PBEsol on HSE06 geometries gives the magnesium–vacancy pair in cubic diamond (C) (charge -1, spin 3/2, about C2h symmetry, nucleus: C with 3 C at 1.50 to 1.51 Å and 1 Mg at 2.06 Å, 2.77 Å from the atom with the most spin, mean of 2 alike) (remark: the ground state is unsure; not a gapped ground state in this method) an A_iso(¹³C) of 22.9 MHz, a b(¹³C) (where A∥ = a + 2b) of 8.50 MHz and a Voronoi spin population of the atom of 0.228 electrons.
r2SCAN on HSE06 geometries predicts that Pt on Si's site in 3C-SiC (F-43m) (3C polytype, charge 0, spin 1, about Cs symmetry, nucleus: C with 3 Si at 1.84 to 1.88 Å and 1 Pt at 2.05 Å, 2.05 Å from the atom with the most spin) (remark: the ground state is unsure; in a test radical the isotropic part was over 25% off the all-electron value) has an A_iso(¹³C) of 16.0 MHz and a b(¹³C) (where A∥ = a + 2b) of 8.63 MHz.